Simulation summary

Within DD-PBE0 + transition-state theory with r2SCAN prefactors, interstitial H in amorphous InGaZnO4 of low density (5.24 g/cm³) (168-atom sample no. 2) (remark: a learned potential made the glass; the activation energy is too high, to judge by measurements) is found to have a base-10 logarithm of the defect diffusivity in cm²/s at 100 °C, Fermi energy at the conduction band edge, with trapping at charge -1 of -18.0, a base-10 logarithm of the defect diffusivity in cm²/s at 200 °C, Fermi energy at the conduction band edge, with trapping at charge -1 of -14.4, a base-10 logarithm of the defect diffusivity in cm²/s at 300 °C, Fermi energy at the conduction band edge, with trapping at charge -1 of -12.1 and a base-10 logarithm of the defect diffusivity in cm²/s at 400 °C, Fermi energy at the conduction band edge, with trapping at charge -1 of -10.5.

Within r2SCAN+rVV10//rev-vdW-DF2, the dissociation of adsorbed CH3C(CH2)(O)C(CH)CH2 into adsorbed CH3C(CH)(O)C(CH)CH2 and H on Ru(10-11) (remark: the same calculation in rev-vdW-DF2 missed its lab check) is found to have an E_a from the adsorbed reactant of 0.67 eV.

The etch step (*O)3Si(OH) + HF(g) + HF(g) → (*O)2SiF(OH) + *OH + HF(g) (HF breaking the Si-O back bond, with a second HF as the proton's relay) on amorphous SiO2 surface with 1.4 free OH/nm² (Si center with Si-O distances of 1.62, 1.64, 1.64 and 1.66 Å before reaction, 1.66 Å bond cleaved, 1.45 nm² simulation cell) was studied in HSE06-D3(BJ)//r2SCAN+rVV10 (remark: one patch of a glass that a learned potential made; one site of one small amorphous model; the surface is metastable, as it has a lower form), where its calculated initial thin-slab band gap including surface states equals 6.90 eV, its slab valence band maximum (VBM) including surface states, relative to vacuum, before reaction equals -8.95 eV and its vacuum-aligned LUMO level of the starting slab equals -2.05 eV.

Within r2SCAN+rVV10, La-substituted polar orthorhombic Hf0.5Zr0.5O2 with La on 6.25% of cation sites and 1.56% of the O sites vacant to compensate it (coherent with the (001) plane of the polar phase at -1% biaxial strain, in its own most stable orientation, one SQS supercell (Hf15Zr15La2O63)) (remark: not checked against measurements) is found to have a short lattice constant of the pseudocubic cell of 5.015 Å, an intermediate pseudocubic lattice constant of 5.143 Å and a longest pseudocubic axis of 5.228 Å.

The reaction O-H* + HfCl4 → O-HfCl3* + HCl at a full inhibitor layer of 3-hexyne (bound by hexyne + H* → C6H11*; 2.5 per nm²) on amorphous HfO2 with 6.7 OH per nm² (1.19 nm² cell, gas at 10 Pa) was studied in transition-state theory on HSE06-D3(BJ)//r2SCAN+rVV10 (remark: not checked against measurements; includes a rearrangement of the surface; one patch of a glass that a learned potential made; with estimated vibrations), where its Arrhenius activation energy of the surface reaction starting from the adsorbed state at 250 °C equals 1.18 eV, its log10[k(250 °C)/s⁻¹] for the adsorbed precursor state reacting equals 1.8, its log10 of the backward rate constant (s⁻¹) at 250 °C equals 10.6 and its log10 of the reactive sticking coefficient at 250 °C equals -0.7.

The etch step *WI + *I → WI2(g) (the W is an adatom, and takes I from the terrace) on W(110) with 3.5 I per nm² on its terrace (1.13 nm² cell) was studied in r2SCAN+rVV10, where its q_TS(I) of the reacting atom (Bader) equals -0.45 e.

The etch step (*Si)2(*SiF)Si• + SF6(g) → (*Si)2(*SiF)SiF + SF5(g) (the dangling bond taking F from SF6) on F-terminated Si(100)-(2×1), one F per dimer atom (surface area of 1.18 nm² per cell) was studied in HSE06-D3(BJ)//r2SCAN+rVV10 with a CCSD(T) cluster correction (remark: this method missed its lab check on barriers; its electronic state is in doubt; semilocal DFT tends to lower or remove radicals' barriers), where its transition-state energy relative to the adsorbed products equals 2.17 eV.